Computed values

We ran EAM (force field) on Co3 Ni2 Pt3(010) (space group Immm, no. 71) (9.3 Å film) and found that its specific surface energy is 2.47 J/m2.

We ran SevenNet-0 (machine-learned potential) on S2 Se1 Zn3(10-10) (space group P31m, no. 157) (17.3 Å film) and found that its specific surface energy is 0.35 J/m2.